r2SCAN+rVV10 predicts that Bi-doped Nb2O5 glass (19 cation % Bi) (remark: a learned potential made the glass) has an average cation CN of 5.66, a mean bond distance of 2.032 Å and a ΔE_form of -2.64 eV per atom.
r2SCAN+rVV10 gives Bi-doped Nb2O5 glass (10 cation % Bi) (remark: a learned potential made the glass) an average cation CN of 5.51, a mean bond distance of 1.984 Å and a ΔE_form of -2.73 eV per atom.
r2SCAN+rVV10 gives La-doped Nb2O5 glass (19 cation % La) (remark: a learned potential made the glass) an average cation CN of 5.94, a mean bond distance of 2.094 Å and a ΔE_form of -3.04 eV per atom.